Computed values

Q: What does r2SCAN on HSE06 geometries give for the Al_Si–Al_Si center in 3C-SiC (3C polytype, charge -1, spin 1/2, about C2v symmetry, nucleus: Si with 4 C at 1.85 to 1.89 Å, 3.57 Å from the atom with the most spin, mean of 4 alike) (remark: the isotropic part lacks core polarization)?
A: The ²⁹Si a_iso is 8.33 MHz and the anisotropic ²⁹Si hyperfine constant b (A∥ = a + 2b) is -0.23 MHz.

Q: What does r2SCAN-D4//ωB97X-D3(BJ) give for the gas-phase protolysis TiCpCl3 + HCl → TiCl4 + CpH (remark: the same calculation in ωB97M-V missed its lab check on transition metals' reaction enthalpies)?
A: The ΔH_rxn at 298 K is 18.2 kJ/mol.